Within harmonic transition-state theory on RPBE//rev-vdW-DF2, the loss of one O atom from adsorbed RuOF₄ to the Ru(0001) surface, leaving RuF₄* and O*, at a CH₃ precoverage of 5.9 per nm² (surface cell area 1.02 nm²) (remark: may be too fast, as any rise to the separated fragments isn't counted) is found to have a log10 of the forward rate constant in s⁻¹ (200 °C) of 11.2, a log10 of the forward rate constant in s⁻¹ (300 °C) of 11.5 and a log10 of the forward rate constant in s⁻¹ (400 °C) of 11.7.